Calculated properties

Compound & Space group & System & Method & Remark & Result \\
\hline
ZnAgTe$_{2}$ & - & film with its surfaces parallel to the (110) planes, t ≈ 9 Å, outermost Te atoms replaced with Se & PBEsol & doubtful: the cells may differ in a second way, such as a distortion that only some of them made, so their differences needn't come from the stated change & N(E) within ~0.2 eV of E$_{F}$ 0.568 states/eV per atom \\
pseudolyonsite (V$_{2}$Cu$_{3}$O$_{8}$) & - & - & PBEsol+DMFT & not the ground state & largest persistent d-electron local moment in the paramagnet 0.880 μ_B; largest instantaneous d-shell magnetic moment 0.965 μ_B \\
Hf$_{5}$Si$_{4}$ & P6$_{3}$/mcm, no. 193 & silicon-site arsenic (AsSi) (8-fold site), x_As = 12.5% & GAM & - & N(E) within ~0.4 eV of E$_{F}$ 0.395 states/eV per atom \\
Sn$_{2}$NiRuTa$_{2}$ & I$\bar{4}$2d, no. 122 & - & MACE-MPA-0 (machine-learned potential) & - & elastic constant C$_{44}$ 49.45 GPa; ν$_{VRH}$ 0.361; polycrystalline longitudinal elastic wave velocity v$_{l}$ 4.820 km/s; speed of sound (shear waves, polycrystal) 2.248 km/s; θ$_{D}$^el 283.4 K \\
AgPt$_{5}$Si & P4/mmm, no. 123 & silicon-site arsenic (AsSi), 1 in every 4 substituted & HSE06 & - & N(E) within ~0.4 eV of E$_{F}$ 0.527 states/eV per atom \\
ordered Hf$_{0.5}$Zr$_{0.5}$Ge & Pmc2$_{1}$, no. 26 & - & HSE06 & doubtful: it includes the strain energy of another functional's geometry & E$_{form}$ -0.82 eV/atom \\
Ti$_{2}$CaO$_{4}$ & Cmcm, no. 63 & calcium-site antimony (SbCa), 1 in every 6 substituted & PBEsol & - & energy of substitution 6.66 eV \\
ordered In$_{0.2}$Ga$_{0.8}$P$_{0.8}$As$_{0.2}$ & Imm2, no. 44 & gallium-site tin (SnGa) (site 3 of 4), 1 in every 12 substituted & LDA & - & calculated max. energy gap near E$_{F}$ 0.598 eV; calculated energy of the lowest unoccupied state relative to the highest occupied state 0.000 eV \\